HSE06 on r²SCAN geometries predicts that an O atom (bonded to 3 Ga; 3.77 Å from the defect) at an O vacancy holding one H (charge -1; as H on metal; the missing O was bonded to 3 Ga; nearest metals Ga at 1.9 Å, Ga at 1.9 Å, Ga at 2.0 Å, Ga at 2.6 Å and Ga at 3.2 Å) in amorphous Ga2O3 (remark: such values missed their lab check; a learned potential made the glass; metals trap two of the electrons) has a ¹⁷O C_Q of 5.25 MHz.

HSE06 on r²SCAN geometries predicts that an O atom (bonded to 3 In and 1 Zn; 2.71 Å from the defect) at an O vacancy with one H 3.7 Å away (charge -1; as H on metal; the missing O was bonded to 3 In; the metals nearest to the vacant site are In at 1.9 Å, In at 2.0 Å, In at 2.4 Å, In at 2.7 Å and Zn at 4.0 Å) in amorphous In-Zn oxide (In:Zn = 5:1) (remark: such values missed their lab check; a learned potential made the glass; the structure isn't a minimum in HSE06; it may ionize in a larger cell; metals trap two of the electrons, and in HSE06 such forms are almost never as stable as charge +1) has a ¹⁷O C_Q of 3.88 MHz.

LAK on r²SCAN geometries predicts that an O atom (bonded to 1 In and 4 Zn; 2.50 Å from the defect) at an O vacancy holding one H (charge -1; as H on metal; the missing O was bonded to 4 Zn; nearest metals Zn at 1.7 Å, Zn at 1.8 Å, Zn at 1.9 Å, Zn at 2.1 Å and Zn at 3.2 Å) in indium zinc oxide (amorphous, 1 In per 5 Zn) (remark: such values missed their lab check; a learned potential made the glass; it may ionize in a larger cell; metals trap two of the electrons, and in HSE06 such forms are almost never as stable as charge +1) has a ¹⁷O C_Q of -1.79 MHz.

HSE06 on r²SCAN geometries predicts that an O atom (of a hydroxyl; neighbours In at 2.13 Å (which has 5 O), In at 2.16 Å (6 O); H at 0.986 Å; 0.99 Å from the defect) at interstitial H (charge -1; as a hydroxyl; nearest metals In at 2.4 Å, In at 2.5 Å, In at 2.7 Å, In at 2.9 Å and Ga at 3.2 Å) in amorphous In-Ga-Zn oxide (In:Ga:Zn = 10:1:1) (remark: such values missed their lab check; a learned potential made the glass; it may ionize in a larger cell; metals trap two of the electrons, and in HSE06 such forms are almost never as stable as charge +1; includes a lasting rearrangement of the glass) has a ¹⁷O C_Q of -4.14 MHz and a quadrupole asymmetry parameter η of 0.71.

LAK on r²SCAN geometries gives an O atom (bonded to 1 In and 3 Zn; 2.99 Å from the defect) at an O vacancy holding two H (charge +2; as one H on metal and a hydroxyl; the missing O was bonded to 2 In and 2 Zn; nearest metals Zn at 1.9 Å, In at 2.4 Å, Zn at 2.7 Å, In at 2.7 Å and Zn at 3.1 Å) in indium zinc oxide (amorphous, 1 In per 2 Zn) (remark: such values missed their lab check; a learned potential made the glass) a ¹⁷O C_Q of -3.47 MHz.

r²SCAN gives an O atom (bonded to 4 In; 2.84 Å from the defect) at interstitial H (charge +1; as a hydroxyl; nearest metals Zn at 2.4 Å, Ga at 2.5 Å, In at 2.6 Å, In at 2.8 Å and In at 2.9 Å) in amorphous phase of In-Ga-Zn-O with 4:1:1 cation stoichiometry (remark: such values missed their lab check; a learned potential made the glass) a ¹⁷O C_Q of -1.08 MHz and a quadrupole asymmetry parameter η of 0.46.

LAK on r²SCAN geometries gives an O atom (bonded to 1 Ga and 3 Zn; 2.59 Å from the defect) at an O vacancy with one H 2.3 Å away (charge -1; as H on metal; the missing O was bonded to 1 Ga and 3 Zn; the metals nearest to the vacant site are Ga at 1.5 Å, Zn at 1.7 Å, Zn at 1.7 Å, Zn at 2.6 Å and In at 3.4 Å) in amorphous phase of In-Ga-Zn-O with 1:3:6 cation stoichiometry (remark: such values missed their lab check; a learned potential made the glass; metals trap two of the electrons, and in HSE06 such forms are almost never as stable as charge +1) a ¹⁷O C_Q of -2.38 MHz.

LAK on r²SCAN geometries gives an O atom (neighbours Ga at 1.81 Å (which has 4 O), Ga at 1.85 Å (3 O), In at 2.24 Å (6 O); 3.26 Å from the defect) at an O vacancy (charge 0; the missing O was bonded to 1 In and 2 Ga; nearest metals Ga at 1.7 Å, Ga at 1.8 Å, In at 2.6 Å, In at 3.2 Å and Zn at 3.5 Å) in amorphous phase of In-Ga-Zn-O with 2:3:1 cation stoichiometry (remark: such values missed their lab check; a learned potential made the glass) a ¹⁷O C_Q of 5.31 MHz and a quadrupole asymmetry parameter η of 0.45.

HSE06 on r²SCAN geometries gives an O atom (bonded to 1 In, 1 Ga and 1 Zn; to 1 In, 2 Ga and 1 Zn without the defect; 1.82 Å from the defect) at interstitial H (charge +1; as a hydroxyl; nearest metals Ga at 2.3 Å, Ga at 2.6 Å, In at 2.8 Å, Zn at 2.9 Å and In at 3.0 Å) in amorphous InGaZnO$_{4}$ generated with a cooling rate of 3 K/ps (remark: such values missed their lab check; a learned potential made the glass; includes a lasting rearrangement of the glass) a ¹⁷O C_Q of -3.14 MHz.

r²SCAN with semicore states gives an O atom (bonded to 1 In, 2 Ga and 1 Zn at 1.81 to 2.42 Å) in amorphous phase of In-Ga-Zn-O with 1:4:1 cation stoichiometry (quenched structure 6, no defects) (remark: such values missed their lab check; a learned potential made the glass) a ¹⁷O C_Q of 4.10 MHz.

LAK on r²SCAN geometries predicts that an O atom (bonded to 3 Ga at 1.84 to 1.88 Å) in amorphous phase of In-Ga-Zn-O with 3:2:1 cation stoichiometry (quenched structure 6, no defects) (remark: such values missed their lab check; a learned potential made the glass) has a ¹⁷O C_Q of 5.90 MHz.

r²SCAN gives an O atom (bonded to 3 In and 1 Zn; 3.72 Å from the defect) at an O vacancy holding two H (charge +2; as one H on metal and a hydroxyl; the missing O was bonded to 4 In; nearest metals In at 1.9 Å, In at 2.4 Å, In at 2.5 Å, In at 2.9 Å and Zn at 3.5 Å) in amorphous In-Zn oxide (In:Zn = 2:1) (remark: such values missed their lab check; a learned potential made the glass) a ¹⁷O C_Q of 1.84 MHz and a quadrupole asymmetry parameter η of 0.61.

HSE06 on r²SCAN geometries gives an O atom (bonded to 4 Ga; 3.18 Å from the defect) at an O vacancy (charge 0; the missing O was bonded to 3 Ga and 1 Zn; nearest metals Ga at 1.6 Å, Ga at 1.8 Å, Ga at 2.1 Å, Zn at 2.7 Å and Ga at 3.5 Å) in gallium zinc oxide (amorphous, 5 Ga per 1 Zn) (remark: such values missed their lab check; a learned potential made the glass) a ¹⁷O C_Q of 1.11 MHz.

r²SCAN predicts that an O atom (bonded to 2 Ga and 2 Zn; to 1 Ga and 2 Zn without the defect; 3.63 Å from the defect) at interstitial H (charge -1; as a hydroxyl; nearest metals Zn at 2.4 Å, Zn at 2.4 Å, Zn at 2.5 Å, Zn at 2.6 Å and Ga at 2.7 Å) in amorphous Ga-Zn oxide (Ga:Zn = 1:1) (remark: such values missed their lab check; a learned potential made the glass; metals trap two of the electrons; includes a lasting rearrangement of the glass) has a ¹⁷O C_Q of 1.61 MHz and a quadrupole asymmetry parameter η of 0.55.

HSE06 on r²SCAN geometries predicts that an O atom (bonded to 3 Ga; 2.67 Å from the defect) at an O vacancy (charge +2; the missing O was bonded to 3 Ga; nearest metals Ga at 2.2 Å, Ga at 2.3 Å, Ga at 2.3 Å, Ga at 3.4 Å and In at 3.4 Å) in indium gallium oxide (amorphous, 1 In per 5 Ga) (remark: such values missed their lab check; a learned potential made the glass) has a ¹⁷O C_Q of 6.18 MHz.

LAK on r²SCAN geometries gives an O atom (bonded to 4 In at 2.15 to 2.44 Å) in indium gallium oxide (amorphous, 3 In per 1 Ga) (quenched structure 8, no defects) (remark: such values missed their lab check; a learned potential made the glass; the sign means little, as η is near 1) a ¹⁷O C_Q of 2.43 MHz.

LAK on r²SCAN geometries predicts that an O atom (bonded to 3 In and 1 Ga at 1.86 to 2.34 Å) in indium gallium oxide (amorphous, 1 In per 2 Ga) (quenched structure 7, no defects) (remark: such values missed their lab check; a learned potential made the glass) has a ¹⁷O C_Q of -2.31 MHz.

LAK on r²SCAN geometries gives an O atom (bonded to 2 In, 1 Ga and 1 Zn at 1.91 to 2.29 Å) in amorphous In-Ga-Zn oxide (In:Ga:Zn = 3:1:1) (defect-free, quenched sample 7) (remark: such values missed their lab check; a learned potential made the glass) a ¹⁷O C_Q of 3.13 MHz.

r²SCAN gives an O atom (bonded to 1 In and 3 Zn; 3.07 Å from the defect) at an O vacancy with one H 3.2 Å away (charge -1; as H on metal; the missing O was bonded to 1 In, 1 Ga and 2 Zn; the metals nearest to the vacant site are Ga at 1.5 Å, In at 1.9 Å, Zn at 2.2 Å, In at 3.0 Å and In at 3.6 Å) in amorphous phase of In-Ga-Zn-O with 2:1:2 cation stoichiometry (remark: such values missed their lab check; a learned potential made the glass; metals trap two of the electrons, and in HSE06 such forms are almost never as stable as charge +1) a ¹⁷O C_Q of -1.54 MHz and a quadrupole asymmetry parameter η of 0.67.

LAK on r²SCAN geometries predicts that an O atom (bonded to 2 In and 2 Zn; 3.49 Å from the defect) at interstitial H (charge -1; as a hydroxyl; nearest metals Zn at 2.4 Å, Ga at 2.4 Å, In at 2.6 Å, In at 2.8 Å and Zn at 3.0 Å) in amorphous In-Ga-Zn oxide (In:Ga:Zn = 2:1:3) (remark: such values missed their lab check; a learned potential made the glass; metals trap two of the electrons, and in HSE06 such forms are almost never as stable as charge +1) has a ¹⁷O C_Q of 1.78 MHz.

LAK on r²SCAN geometries predicts that an O atom (bonded to 1 Ga and 2 Zn; 3.75 Å from the defect) at an O vacancy (charge +2; the missing O was bonded to 4 Zn; nearest metals Zn at 2.4 Å, Zn at 2.5 Å, Zn at 2.7 Å, Zn at 2.8 Å and Zn at 3.2 Å) in gallium zinc oxide (amorphous, 1 Ga per 2 Zn) (remark: such values missed their lab check; a learned potential made the glass) has a ¹⁷O C_Q of 4.85 MHz.

LAK on r²SCAN geometries gives an O atom (bonded to 2 In and 2 Zn; 3.27 Å from the defect) at an O vacancy holding one H (charge +1; as H on metal; the missing O was bonded to 2 In and 2 Zn; nearest metals In at 1.8 Å, In at 2.1 Å, Zn at 2.4 Å, Zn at 2.7 Å and Zn at 2.9 Å) in amorphous phase of In-Ga-Zn-O with 5:1:6 cation stoichiometry (remark: such values missed their lab check; a learned potential made the glass; includes a lasting rearrangement of the glass) a ¹⁷O C_Q of -1.75 MHz.

r²SCAN predicts that an O atom (bonded to 4 In; to 3 In without the defect; 3.09 Å from the defect) at interstitial H (charge -1; as H on metal; nearest metals Zn at 1.7 Å, In at 1.9 Å, Zn at 2.9 Å, Zn at 3.3 Å and Zn at 3.4 Å) in indium zinc oxide (amorphous, 1 In per 1 Zn) (remark: such values missed their lab check; a learned potential made the glass; usually not the lowest form at this charge; includes a lasting rearrangement of the glass) has a ¹⁷O C_Q of 2.52 MHz and a quadrupole asymmetry parameter η of 0.86.

LAK on r²SCAN geometries gives an O atom (neighbours Zn at 1.91 Å (which has 4 O), Zn at 1.93 Å (4 O), Zn at 1.97 Å (4 O), In at 2.27 Å (6 O); 3.56 Å from the defect) at an O vacancy holding one H (charge +1; as H on metal; the missing O was bonded to 1 In and 3 Zn; nearest metals In at 1.8 Å, Zn at 2.1 Å, Zn at 2.2 Å, Zn at 2.2 Å and In at 3.3 Å) in indium zinc oxide (amorphous, 1 In per 3 Zn) (remark: such values missed their lab check; a learned potential made the glass) a ¹⁷O C_Q of 2.15 MHz and a quadrupole asymmetry parameter η of 0.69.